Simulation summary

Formula & Symmetry & Functional & Result \\
\hline
RbInGa2Br8 & P-3 & r²SCAN+rVV10 & mean net atomic charge of Rb from Bader analysis 0.89 e; mean net atomic charge of In from Bader analysis 0.77 e; mean net atomic charge of Ga from Bader analysis 1.39 e; mean net atomic charge of Br from Bader analysis -0.56 e \\
C5H5AgN2O4 & C2/c & r²SCAN+rVV10 & mean net atomic charge of Ag from Bader analysis 0.71 e; mean net atomic charge of C from Bader analysis 0.34 e; mean net atomic charge of O from Bader analysis -0.73 e; mean net atomic charge of N from Bader analysis -0.24 e; mean net atomic charge of H from Bader analysis 0.20 e \\
La$_6$Au$_2$In & Immm, no. 71 & DFT (r2SCAN) & mean net atomic charge of La from Bader analysis 0.92 e; mean net atomic charge of Au from Bader analysis -1.84 e; mean net atomic charge of In from Bader analysis -1.86 e \\
Ba$_4$TaP$_4$ & P4$_2$/nmc, no. 137 & r²SCAN+rVV10 & mean net atomic charge of Ba from Bader analysis 1.27 e; mean net atomic charge of Ta from Bader analysis 1.42 e; mean net atomic charge of P from Bader analysis -1.62 e \\
Mg$_5$Rh$_6$As & Immm, no. 71 & DFT (r2SCAN) & mean net atomic charge of Mg from Bader analysis 1.59 e; mean net atomic charge of Rh from Bader analysis -1.32 e; mean net atomic charge of As from Bader analysis -0.03 e \\
La$_6$NiRu$_2$ & C2/m, no. 12 & DFT (r2SCAN) & mean net atomic charge of La from Bader analysis 0.88 e; mean net atomic charge of Ni from Bader analysis -1.54 e; mean net atomic charge of Ru from Bader analysis -1.87 e \\
Hg$_3$MoTe$_2$F$_6$ & C2/m, no. 12 & r²SCAN+U+rVV10 & mean net atomic charge of Hg from Bader analysis 0.45 e; mean net atomic charge of Mo from Bader analysis 2.61 e; mean net atomic charge of Te from Bader analysis 0.22 e; mean net atomic charge of F from Bader analysis -0.74 e \\
Sr$_3$Cu$_2$Ga$_7$ & R$\bar{3}$m, no. 166 & DFT (r2SCAN) & mean net atomic charge of Sr from Bader analysis 1.27 e; mean net atomic charge of Cu from Bader analysis -0.36 e; mean net atomic charge of Ga from Bader analysis -0.44 e \\